Relaxed structures from a DFT study of In on Pd's site at the 1/2⟨110⟩ edge dislocation in Pd (Fm-3m)

They can include metastable forms and reference structures, such as a clean host or a free molecule. Learned potentials proposed many of the starting structures, and made any amorphous part.

The defect in the dipole's cell (InPd743), relaxed in PBEsol with the first 506 atoms held:
744
Lattice="42.7653 0 0 0.0709 26.8455 2.3746 0 0 9.4982" pbc="T T T"
Pd 17.099 1.223 0.717
Pd 42.672 1.163 0.729
Pd 2.759 1.301 0.702
Pd 5.615 1.403 0.681
Pd 8.49 1.445 0.675
Pd 11.375 1.429 0.677
Pd 14.242 1.353 0.69
Pd 28.56 7.422 0.691
Pd 31.296 7.415 0.692
Pd 34.032 7.45 0.688
Pd 25.825 7.469 0.686
Pd 36.768 7.527 0.678
Pd 23.094 7.56 0.677
Pd 17.703 7.836 0.699
Pd 2.09 7.926 0.721
Pd 36.985 0.884 0.775
Pd 39.826 1.018 0.753
Pd 15.075 7.994 0.783
Pd 4.701 8.055 0.832
Pd 12.482 8.064 0.921
Pd 9.889 8.043 1.013
Pd 7.291 8.064 0.969
Pd 1.243 3.424 1.444
Pd 15.761 3.484 1.424
Pd 4.111 3.552 1.403
Pd 7.01 3.616 1.367
Pd 9.948 3.619 1.358
Pd 12.875 3.589 1.381
Pd 35.514 3.035 1.523
Pd 38.33 3.146 1.502
Pd 18.623 3.336 1.463
Pd 41.16 3.28 1.475
Pd 27.237 9.691 1.487
Pd 29.941 9.666 1.484
Pd 32.646 9.678 1.485
Pd 35.349 9.732 1.488
Pd 24.538 9.759 1.493
Pd 38.043 9.832 1.492
Pd 21.853 9.876 1.502
Pd 19.187 10.027 1.525
Pd 40.721 9.968 1.505
Pd 0.616 10.122 1.538
Pd 16.535 10.191 1.566
Pd 3.267 10.27 1.586
Pd 5.924 10.349 1.65
Pd 13.882 10.313 1.624
Pd 37.923 16.639 1.573
Pd 40.577 16.795 1.613
Pd 0.483 16.94 1.633
Pd 16.674 16.993 1.633
Pd 3.171 17.056 1.639
Pd 5.872 17.128 1.643
Pd 11.281 17.143 1.644
Pd 13.982 17.092 1.639
Pd 8.577 17.154 1.645
Pd 11.226 10.348 1.686
Pd 8.577 10.352 1.699
Pd 8.475 5.786 1.98
Pd 11.438 5.781 2
Pd 14.426 5.729 2.107
Pd 5.493 5.775 2.059
Pd 39.642 5.413 2.242
Pd 20.17 5.457 2.229
Pd 42.453 5.544 2.21
Pd 17.334 5.599 2.187
Pd 2.546 5.68 2.16
Pd 25.754 5.236 2.28
Pd 28.529 5.183 2.29
Pd 31.3 5.176 2.292
Pd 34.073 5.216 2.284
Pd 22.97 5.331 2.259
Pd 36.852 5.298 2.267
Pd 33.977 11.957 2.293
Pd 36.66 12.037 2.307
Pd 39.332 12.167 2.324
Pd 41.996 12.32 2.348
Pd 4.317 26.004 2.342
Pd 12.827 26.043 2.337
Pd 7.152 26.075 2.332
Pd 9.99 26.089 2.332
Pd 17.918 12.384 2.362
Pd 1.894 12.47 2.375
Pd 15.253 12.525 2.39
Pd 4.564 12.58 2.404
Pd 7.238 12.622 2.434
Pd 9.909 12.623 2.443
Pd 12.581 12.602 2.422
Pd 39.099 18.989 2.442
Pd 4.473 19.346 2.444
Pd 15.414 19.299 2.449
Pd 7.209 19.397 2.438
Pd 9.945 19.406 2.438
Pd 12.681 19.374 2.441
Pd 38.553 25.603 2.409
Pd 41.402 25.748 2.385
Pd 1.48 25.888 2.362
Pd 15.665 25.943 2.352
Pd 41.786 19.131 2.461
Pd 1.74 19.254 2.455
Pd 9.933 1.444 3.05
Pd 21.734 7.62 3.048
Pd 38.132 7.58 3.047
Pd 40.849 7.706 3.042
Pd 38.405 0.949 3.139
Pd 41.248 1.09 3.115
Pd 1.333 1.235 3.09
Pd 15.671 1.293 3.078
Pd 4.186 1.359 3.065
Pd 7.05 1.432 3.051
Pd 12.811 1.399 3.056
Pd 27.192 7.44 3.064
Pd 29.928 7.414 3.066
Pd 32.664 7.428 3.065
Pd 24.458 7.51 3.056
Pd 35.4 7.484 3.058
Pd 0.767 7.849 3.065
Pd 19.036 7.759 3.056
Pd 16.382 7.917 3.107
Pd 3.401 8 3.143
Pd 37.971 14.367 3.131
Pd 13.777 8.047 3.224
Pd 40.634 14.519 3.158
Pd 0.533 14.671 3.181
Pd 16.62 14.729 3.186
Pd 3.207 14.797 3.197
Pd 13.942 14.833 3.203
Pd 5.89 14.87 3.212
Pd 8.575 14.893 3.223
Pd 11.259 14.882 3.219
Pd 3.027 21.535 3.233
Pd 5.805 21.612 3.218
Pd 8.577 21.646 3.212
Pd 11.348 21.633 3.215
Pd 14.124 21.575 3.226
Pd 5.997 8.076 3.279
Pd 40.196 21.293 3.289
Pd 0.238 21.423 3.258
Pd 8.589 8.047 3.383
Pd 11.187 8.053 3.356
Pd 8.476 3.621 3.733
Pd 11.417 3.611 3.74
Pd 17.194 3.412 3.819
Pd 42.581 3.352 3.835
Pd 2.674 3.493 3.799
Pd 14.322 3.546 3.776
Pd 5.555 3.595 3.758
Pd 34.11 2.994 3.905
Pd 36.921 3.086 3.888
Pd 39.743 3.211 3.863
Pd 20.046 3.261 3.853
Pd 25.887 9.719 3.865
Pd 28.589 9.673 3.86
Pd 31.293 9.667 3.858
Pd 33.998 9.699 3.861
Pd 23.193 9.812 3.871
Pd 36.698 9.776 3.864
Pd 20.518 9.949 3.886
Pd 39.384 9.897 3.871
Pd 42.053 10.044 3.894
Pd 17.86 10.109 3.918
Pd 1.941 10.2 3.935
Pd 4.595 10.321 3.991
Pd 12.553 10.34 4.032
Pd 15.209 10.262 3.968
Pd 39.249 16.718 3.97
Pd 41.91 16.87 4
Pd 1.825 17.003 4.012
Pd 15.33 17.049 4.011
Pd 4.52 17.098 4.015
Pd 7.224 17.146 4.019
Pd 12.632 17.124 4.016
Pd 9.929 17.153 4.02
Pd 41.49 23.557 4.024
Pd 1.553 23.69 3.998
Pd 15.594 23.741 3.99
Pd 4.367 23.796 3.978
Pd 12.782 23.831 3.973
Pd 7.174 23.86 3.968
Pd 9.977 23.872 3.967
Pd 9.901 10.349 4.076
Pd 7.252 10.355 4.055
Pd 38.644 23.414 4.054
Pd 6.989 5.788 4.382
Pd 9.954 5.783 4.352
Pd 12.933 5.767 4.423
Pd 4.006 5.738 4.491
Pd 15.892 5.67 4.529
Pd 24.363 5.279 4.645
Pd 21.572 5.391 4.62
Pd 38.245 5.352 4.63
Pd 18.758 5.527 4.585
Pd 41.043 5.477 4.601
Pd 1.108 5.613 4.563
Pd 27.142 5.204 4.661
Pd 29.914 5.174 4.666
Pd 32.686 5.19 4.664
Pd 35.461 5.252 4.652
Pd 35.319 11.989 4.675
Pd 37.998 12.097 4.69
Pd 40.665 12.242 4.71
Pd 19.249 12.303 4.723
Pd 0.562 12.397 4.736
Pd 42.824 25.82 4.747
Pd 17.086 25.878 4.738
Pd 2.899 25.951 4.726
Pd 5.735 26.046 4.71
Pd 14.246 25.999 4.718
Pd 8.571 26.089 4.706
Pd 11.409 26.073 4.708
Pd 3.228 12.533 4.763
Pd 16.587 12.46 4.75
Pd 5.901 12.609 4.794
Pd 8.574 12.625 4.817
Pd 11.244 12.617 4.81
Pd 13.917 12.572 4.78
Pd 37.772 18.913 4.79
Pd 40.437 19.062 4.831
Pd 0.378 19.195 4.834
Pd 3.105 19.305 4.824
Pd 14.048 19.342 4.819
Pd 5.841 19.377 4.815
Pd 8.577 19.406 4.812
Pd 11.313 19.395 4.813
Pd 37.128 25.535 4.797
Pd 39.978 25.675 4.771
Pd 5.615 1.403 5.43
Pd 8.49 1.445 5.424
Pd 11.375 1.429 5.426
Pd 14.242 1.353 5.44
Pd 28.56 7.422 5.44
Pd 31.296 7.415 5.441
Pd 34.032 7.45 5.437
Pd 25.825 7.469 5.435
Pd 36.768 7.527 5.427
Pd 23.094 7.56 5.426
Pd 39.493 7.641 5.417
Pd 20.381 7.686 5.423
Pd 17.703 7.836 5.448
Pd 42.196 7.776 5.423
Pd 36.985 0.884 5.524
Pd 39.826 1.018 5.502
Pd 17.099 1.223 5.466
Pd 42.672 1.163 5.478
Pd 2.759 1.301 5.452
Pd 2.09 7.926 5.47
Pd 15.075 7.994 5.532
Pd 36.638 14.301 5.492
Pd 39.303 14.441 5.519
Pd 41.965 14.597 5.545
Pd 4.701 8.055 5.581
Pd 1.869 14.739 5.564
Pd 17.954 14.658 5.551
Pd 4.548 14.841 5.579
Pd 15.282 14.788 5.569
Pd 7.233 14.886 5.593
Pd 9.917 14.891 5.597
Pd 12.601 14.864 5.586
Pd 41.603 21.359 5.647
Pd 1.634 21.482 5.619
Pd 15.515 21.529 5.611
Pd 4.417 21.579 5.599
Pd 7.191 21.635 5.588
Pd 9.963 21.645 5.587
Pd 12.735 21.609 5.594
Pd 7.291 8.064 5.718
Pd 12.482 8.064 5.67
Pd 38.778 21.224 5.683
Pd 9.889 8.043 5.763
Pd 7.01 3.616 6.116
Pd 9.948 3.619 6.107
Pd 12.875 3.589 6.13
Pd 18.623 3.336 6.212
Pd 41.16 3.28 6.225
Pd 1.243 3.424 6.193
Pd 15.761 3.484 6.173
Pd 4.111 3.552 6.153
Pd 27.237 9.691 6.236
Pd 29.941 9.666 6.233
Pd 32.646 9.678 6.234
Pd 35.349 9.732 6.237
Pd 24.538 9.759 6.242
Pd 38.043 9.832 6.241
Pd 35.514 3.035 6.272
Pd 38.33 3.146 6.251
Pd 21.853 9.876 6.251
Pd 19.187 10.027 6.274
Pd 40.721 9.968 6.254
Pd 0.616 10.122 6.287
Pd 16.535 10.191 6.316
Pd 3.267 10.27 6.336
Pd 37.923 16.639 6.322
Pd 5.771 23.834 6.346
Pd 8.575 23.873 6.341
Pd 11.379 23.858 6.343
Pd 5.924 10.349 6.399
Pd 11.226 10.348 6.435
Pd 13.882 10.313 6.373
Pd 8.577 10.352 6.448
Pd 40.577 16.795 6.362
Pd 0.483 16.94 6.382
Pd 16.674 16.993 6.382
Pd 3.171 17.056 6.388
Pd 5.872 17.128 6.392
Pd 11.281 17.143 6.393
Pd 13.982 17.092 6.388
Pd 8.577 17.154 6.395
Pd 40.069 23.486 6.413
Pd 0.141 23.626 6.385
Pd 2.961 23.748 6.362
Pd 14.187 23.792 6.355
Pd 8.475 5.786 6.729
Pd 11.438 5.781 6.749
Pd 5.493 5.775 6.808
Pd 17.334 5.599 6.937
Pd 2.546 5.68 6.909
Pd 14.426 5.729 6.856
Pd 25.754 5.236 7.029
Pd 28.529 5.183 7.039
Pd 31.3 5.176 7.041
Pd 34.073 5.216 7.034
Pd 22.97 5.331 7.008
Pd 36.852 5.298 7.016
Pd 39.642 5.413 6.991
Pd 20.17 5.457 6.978
Pd 42.453 5.544 6.959
Pd 33.977 11.957 7.042
Pd 36.66 12.037 7.057
Pd 39.332 12.167 7.073
Pd 41.996 12.32 7.097
Pd 17.918 12.384 7.111
Pd 1.894 12.47 7.124
Pd 15.253 12.525 7.139
Pd 41.402 25.748 7.134
Pd 1.48 25.888 7.111
Pd 15.665 25.943 7.102
Pd 4.317 26.004 7.091
Pd 12.827 26.043 7.086
Pd 7.152 26.075 7.082
Pd 9.99 26.089 7.081
Pd 4.564 12.58 7.153
Pd 7.238 12.622 7.183
Pd 9.909 12.623 7.192
Pd 12.581 12.602 7.171
Pd 39.099 18.989 7.191
Pd 41.786 19.131 7.21
Pd 1.74 19.254 7.204
Pd 4.473 19.346 7.193
Pd 15.414 19.299 7.198
Pd 7.209 19.397 7.187
Pd 9.945 19.406 7.187
Pd 12.681 19.374 7.19
Pd 38.553 25.603 7.159
Pd 1.333 1.235 7.839
Pd 15.671 1.293 7.827
Pd 4.186 1.359 7.814
Pd 7.05 1.432 7.799
Pd 9.933 1.444 7.799
Pd 12.811 1.399 7.805
Pd 27.192 7.44 7.813
Pd 29.928 7.414 7.815
Pd 32.664 7.428 7.814
Pd 24.458 7.51 7.805
Pd 35.4 7.484 7.807
Pd 21.734 7.62 7.797
Pd 38.132 7.58 7.796
Pd 40.849 7.706 7.791
Pd 0.767 7.849 7.814
Pd 19.036 7.759 7.804
Pd 38.405 0.949 7.887
Pd 41.248 1.09 7.864
Pd 16.382 7.917 7.856
Pd 3.401 8 7.892
Pd 37.971 14.367 7.88
Pd 40.634 14.519 7.907
Pd 0.533 14.671 7.93
Pd 16.62 14.729 7.935
Pd 3.207 14.797 7.946
Pd 13.777 8.047 7.973
Pd 5.997 8.076 8.028
Pd 13.942 14.833 7.953
Pd 5.89 14.87 7.961
Pd 8.575 14.893 7.972
Pd 11.259 14.883 7.968
Pd 40.196 21.293 8.038
Pd 0.238 21.423 8.007
Pd 3.027 21.535 7.982
Pd 5.805 21.612 7.967
Pd 8.577 21.646 7.961
Pd 11.348 21.633 7.964
Pd 14.124 21.575 7.975
Pd 8.589 8.047 8.132
Pd 11.187 8.053 8.105
Pd 2.674 3.493 8.548
Pd 14.322 3.546 8.525
Pd 5.555 3.595 8.507
Pd 8.476 3.621 8.482
Pd 11.417 3.611 8.489
Pd 36.921 3.086 8.637
Pd 39.743 3.211 8.612
Pd 20.046 3.261 8.602
Pd 17.194 3.412 8.568
Pd 42.581 3.352 8.584
Pd 25.887 9.719 8.614
Pd 28.589 9.673 8.609
Pd 31.293 9.667 8.607
Pd 33.998 9.699 8.61
Pd 23.193 9.812 8.62
Pd 36.698 9.776 8.613
Pd 20.518 9.949 8.635
Pd 39.384 9.897 8.62
Pd 42.053 10.044 8.642
Pd 34.11 2.994 8.654
Pd 17.86 10.109 8.667
Pd 1.941 10.2 8.684
Pd 4.595 10.321 8.74
Pd 15.209 10.262 8.717
Pd 39.249 16.718 8.719
Pd 41.91 16.87 8.749
Pd 1.553 23.69 8.748
Pd 15.594 23.741 8.739
Pd 4.367 23.796 8.727
Pd 12.782 23.831 8.722
Pd 7.174 23.86 8.717
Pd 9.977 23.872 8.716
Pd 9.901 10.349 8.825
Pd 12.553 10.34 8.781
Pd 7.252 10.355 8.804
Pd 1.825 17.003 8.761
Pd 15.33 17.049 8.76
Pd 4.52 17.098 8.764
Pd 7.224 17.146 8.768
Pd 12.632 17.124 8.765
Pd 9.929 17.153 8.769
Pd 38.644 23.414 8.804
Pd 41.49 23.557 8.773
Pd 6.989 5.788 9.131
Pd 9.954 5.783 9.101
Pd 4.006 5.738 9.24
Pd 12.933 5.767 9.172
Pd 18.758 5.527 9.334
Pd 1.108 5.613 9.312
Pd 15.892 5.67 9.278
Pd 27.142 5.204 9.41
Pd 29.914 5.174 9.415
Pd 32.686 5.19 9.413
Pd 24.363 5.279 9.394
Pd 35.461 5.252 9.401
Pd 21.572 5.391 9.368
Pd 38.245 5.352 9.379
Pd 41.043 5.477 9.35
Pd 35.319 11.989 9.424
Pd 37.998 12.097 9.438
Pd 40.665 12.242 9.459
Pd 19.249 12.303 9.472
Pd 0.562 12.397 9.485
Pd 3.228 12.533 9.512
Pd 16.587 12.46 9.499
Pd 5.901 12.609 9.543
Pd 13.917 12.572 9.529
Pd 37.772 18.913 9.539
Pd 37.128 25.535 9.546
Pd 39.978 25.675 9.52
Pd 42.824 25.82 9.496
Pd 17.086 25.878 9.487
Pd 2.899 25.951 9.474
Pd 5.735 26.046 9.459
Pd 14.246 25.999 9.467
Pd 8.571 26.089 9.455
Pd 11.409 26.073 9.457
Pd 8.574 12.625 9.566
Pd 11.244 12.617 9.559
Pd 40.437 19.062 9.58
Pd 0.378 19.195 9.583
Pd 3.105 19.305 9.573
Pd 14.048 19.342 9.568
Pd 5.841 19.377 9.564
Pd 8.577 19.406 9.561
Pd 11.313 19.395 9.562
Pd 39.493 7.641 10.166
Pd 20.381 7.686 10.172
Pd 42.196 7.776 10.172
Pd 36.638 14.301 10.241
Pd 39.303 14.441 10.268
Pd 41.965 14.597 10.294
Pd 1.869 14.739 10.313
Pd 17.954 14.658 10.3
Pd 4.548 14.841 10.328
Pd 15.282 14.788 10.318
Pd 7.233 14.886 10.342
Pd 9.917 14.891 10.346
Pd 12.601 14.864 10.335
Pd 4.417 21.579 10.348
Pd 7.191 21.635 10.337
Pd 9.963 21.645 10.336
Pd 12.735 21.609 10.343
Pd 38.778 21.224 10.432
Pd 41.603 21.359 10.396
Pd 1.634 21.482 10.368
Pd 15.515 21.529 10.36
Pd 0.141 23.626 11.134
Pd 2.961 23.748 11.111
Pd 5.771 23.834 11.095
Pd 14.187 23.792 11.104
Pd 8.575 23.873 11.09
Pd 11.379 23.858 11.092
Pd 40.069 23.486 11.162
Pd 19.95 1.074 0.743
Pd 28.48 0.744 0.79
Pd 31.324 0.745 0.798
Pd 25.64 0.811 0.781
Pd 34.155 0.787 0.793
Pd 22.795 0.934 0.767
Pd 29.904 2.949 1.535
Pd 27.1 2.982 1.528
Pd 32.709 2.969 1.535
Pd 24.29 3.067 1.514
Pd 21.464 3.192 1.492
Pd 24.651 16.532 1.536
Pd 27.311 16.466 1.472
Pd 32.613 16.459 1.462
Pd 35.271 16.508 1.522
Pd 22.001 16.691 1.583
Pd 19.346 16.854 1.616
Pd 28.675 18.76 2.145
Pd 31.272 18.758 2.139
Pd 28.609 11.932 2.288
Pd 31.293 11.927 2.284
Pd 25.924 11.975 2.302
Pd 23.246 12.074 2.318
Pd 20.579 12.222 2.336
Pd 26.069 18.743 2.271
Pd 33.861 18.742 2.253
Pd 36.459 18.837 2.376
Pd 23.468 18.882 2.39
Pd 20.822 19.045 2.445
Pd 27.083 25.412 2.442
Pd 24.208 25.525 2.425
Pd 35.705 25.477 2.436
Pd 21.359 25.658 2.398
Pd 18.508 25.807 2.375
Pd 18.131 19.185 2.456
Pd 29.981 25.393 2.454
Pd 32.85 25.401 2.452
Pd 24.222 0.863 3.148
Pd 21.375 0.999 3.13
Pd 18.525 1.149 3.106
Pd 27.285 14.207 3.085
Pd 29.957 14.193 3.065
Pd 32.628 14.198 3.076
Pd 35.303 14.25 3.104
Pd 24.611 14.275 3.116
Pd 21.946 14.417 3.14
Pd 29.897 0.731 3.167
Pd 27.06 0.769 3.157
Pd 32.737 0.755 3.172
Pd 35.57 0.83 3.16
Pd 19.286 14.579 3.165
Pd 16.906 21.475 3.248
Pd 22.537 21.207 3.315
Pd 37.351 21.156 3.334
Pd 19.703 21.349 3.277
Pd 25.456 21.072 3.413
Pd 34.43 21.051 3.425
Pd 28.51 21.035 3.536
Pd 31.46 21.031 3.513
Pd 28.635 16.466 3.821
Pd 31.285 16.462 3.815
Pd 25.696 3.018 3.897
Pd 28.502 2.957 3.907
Pd 31.305 2.95 3.91
Pd 22.88 3.124 3.878
Pd 25.981 16.483 3.884
Pd 33.941 16.474 3.867
Pd 23.326 16.608 3.936
Pd 36.597 16.566 3.924
Pd 20.676 16.775 3.976
Pd 18.013 16.927 4.001
Pd 21.26 23.47 4.041
Pd 18.417 23.616 4.015
Pd 27.026 23.216 4.118
Pd 29.977 23.204 4.144
Pd 32.9 23.211 4.132
Pd 24.123 23.323 4.077
Pd 35.784 23.283 4.095
Pd 29.969 18.773 4.497
Pd 32.564 18.745 4.562
Pd 27.371 18.753 4.569
Pd 27.266 11.947 4.669
Pd 29.951 11.926 4.658
Pd 32.635 11.936 4.661
Pd 24.584 12.016 4.685
Pd 21.911 12.145 4.7
Pd 24.776 18.803 4.709
Pd 35.155 18.775 4.695
Pd 22.156 18.967 4.799
Pd 19.484 19.118 4.829
Pd 16.775 19.246 4.828
Pd 28.523 25.383 4.815
Pd 31.413 25.384 4.828
Pd 34.278 25.431 4.822
Pd 25.648 25.452 4.804
Pd 22.786 25.584 4.786
Pd 19.933 25.733 4.762
Pd 28.621 14.195 5.446
Pd 31.293 14.191 5.441
Pd 28.478 0.741 5.538
Pd 31.314 0.735 5.543
Pd 25.642 0.809 5.529
Pd 34.152 0.785 5.542
Pd 22.802 0.927 5.513
Pd 19.952 1.073 5.492
Pd 25.947 14.23 5.478
Pd 33.966 14.216 5.464
Pd 23.277 14.341 5.503
Pd 20.616 14.498 5.527
Pd 18.303 21.415 5.636
Pd 23.971 21.132 5.722
Pd 35.901 21.095 5.747
Pd 21.114 21.279 5.668
Pd 26.98 21.045 5.845
Pd 29.996 21.033 5.907
Pd 32.939 21.032 5.855
Pd 21.466 3.19 6.24
Pd 27.31 16.468 6.222
Pd 29.962 16.462 6.183
Pd 32.613 16.46 6.211
Pd 29.904 2.947 6.283
Pd 27.1 2.981 6.278
Pd 32.707 2.967 6.283
Pd 24.29 3.066 6.262
Pd 24.651 16.537 6.287
Pd 35.27 16.509 6.272
Pd 22.002 16.693 6.332
Pd 19.347 16.854 6.365
Pd 37.217 23.345 6.448
Pd 22.688 23.393 6.433
Pd 19.836 23.545 6.403
Pd 17.004 23.682 6.376
Pd 28.495 23.198 6.502
Pd 31.443 23.203 6.518
Pd 34.346 23.237 6.491
Pd 25.568 23.256 6.467
Pd 28.669 18.76 6.888
Pd 31.267 18.758 6.89
Pd 28.608 11.93 7.036
Pd 31.294 11.925 7.032
Pd 33.857 18.743 7.002
Pd 26.076 18.757 7.008
Pd 25.924 11.974 7.052
Pd 23.245 12.074 7.067
Pd 20.579 12.222 7.085
Pd 36.457 18.837 7.125
Pd 23.474 18.886 7.14
Pd 21.361 25.656 7.148
Pd 18.509 25.807 7.124
Pd 20.826 19.045 7.194
Pd 18.133 19.185 7.204
Pd 27.083 25.413 7.18
Pd 29.962 25.372 7.196
Pd 32.846 25.398 7.202
Pd 24.22 25.51 7.169
Pd 35.704 25.477 7.185
Pd 27.285 14.205 7.834
Pd 29.959 14.184 7.812
Pd 32.629 14.197 7.825
Pd 29.898 0.734 7.916
Pd 27.06 0.767 7.911
Pd 32.735 0.755 7.918
Pd 35.57 0.83 7.908
Pd 24.221 0.865 7.897
Pd 21.377 0.999 7.877
Pd 18.526 1.149 7.854
Pd 35.303 14.25 7.853
Pd 24.609 14.275 7.865
Pd 21.945 14.417 7.889
Pd 19.285 14.579 7.914
Pd 19.703 21.348 8.026
Pd 16.906 21.475 7.996
Pd 25.446 21.072 8.136
Pd 22.536 21.206 8.067
Pd 37.352 21.156 8.082
Pd 34.43 21.051 8.173
Pd 28.499 21.03 8.252
Pd 31.459 21.028 8.268
Pd 25.696 3.018 8.646
Pd 22.879 3.126 8.627
Pd 25.979 16.487 8.629
Pd 28.64 16.453 8.569
Pd 31.286 16.459 8.564
Pd 33.941 16.473 8.615
Pd 28.502 2.958 8.656
Pd 31.306 2.953 8.659
Pd 23.325 16.608 8.685
Pd 36.597 16.567 8.673
Pd 20.675 16.775 8.725
Pd 18.012 16.927 8.749
Pd 24.126 23.321 8.823
Pd 35.785 23.283 8.844
Pd 21.259 23.469 8.793
Pd 18.417 23.616 8.763
Pd 27.026 23.223 8.853
Pd 29.969 23.2 8.889
Pd 32.898 23.21 8.883
Pd 29.966 18.767 9.245
Pd 27.366 18.743 9.308
Pd 32.564 18.742 9.312
Pd 27.266 11.947 9.418
Pd 29.951 11.924 9.407
Pd 32.635 11.935 9.411
Pd 24.584 12.016 9.434
Pd 21.911 12.144 9.449
Pd 35.155 18.775 9.444
Pd 24.771 18.804 9.46
Pd 22.151 18.967 9.55
Pd 22.789 25.583 9.533
Pd 19.933 25.732 9.511
Pd 19.48 19.117 9.577
Pd 16.773 19.245 9.576
Pd 28.523 25.386 9.569
Pd 31.408 25.382 9.574
Pd 34.278 25.43 9.57
Pd 25.649 25.454 9.555
Pd 25.947 14.232 10.224
Pd 28.622 14.193 10.195
Pd 31.293 14.189 10.19
Pd 33.966 14.215 10.213
Pd 23.276 14.338 10.251
Pd 20.615 14.498 10.276
Pd 21.105 21.279 10.418
Pd 18.299 21.414 10.385
Pd 23.962 21.134 10.467
Pd 35.905 21.095 10.495
Pd 30.003 21.032 10.65
Pd 32.95 21.031 10.602
In 26.992 21.05 10.604
Pd 29.962 16.461 10.931
Pd 17.002 23.682 11.125
Pd 34.349 23.237 11.239
Pd 25.559 23.269 11.223
Pd 37.218 23.345 11.197
Pd 22.688 23.396 11.182
Pd 19.833 23.545 11.152
Pd 28.514 23.217 11.265
Pd 31.442 23.206 11.266
